DFT results

## Ba2ThZrO6 (No. 12)
G0W0 from r2SCAN, with spin-orbit coupling where it matters, averaged at 300 K, over all directions results
mean electron mass by G0W0: 0.598 mₑ